Computed values

Calculations on the gas-phase reaction Mo(NMe2)5 → Mo(NMe2)4 + NMe2 with PBE0-D3(BJ) (remark: not checked against measurements) yield a bond dissociation enthalpy at 298 K of 118.8 kJ/mol and a reaction entropy at 298 K and 1 bar of 199 J/(mol K).

Calculations on B on the N site (BN) in h-BN (at the measured lattice, charge -2, atom: N with 3 B at 1.42 to 1.55 Å, 2.8 Å from the defect) with PBEsol ΔSCF on r2SCAN geometries (remark: such values missed their lab check) yield a core-level N 1s binding-energy shift (relative to the perfect crystal) of -2.51 eV.

Calculations on an O atom (bonded to 1 In, 1 Ga and 1 Zn at 1.88 to 2.14 Å) in amorphous phase of In-Ga-Zn-O with 4:1:1 cation stoichiometry (quenched, defect-free, sample ID 2) with HSE06 on r2SCAN geometries (remark: such values missed their lab check; a learned potential made the glass) yield a quadrupole coupling C_Q of ¹⁷O of 4.04 MHz.

Calculations on the reaction AlH3(N(CH3)3)* → AlH3* + N(CH3)3* on Al/Rh-terminated RhAl(110) with rev-vdW-DF2 (remark: this method missed its lab check; it probably has a faster way to split) yield an activation barrier from the adsorbed reactant of 0.90 eV and an energy of the transition state relative to the gas-phase reactant of -2.28 eV.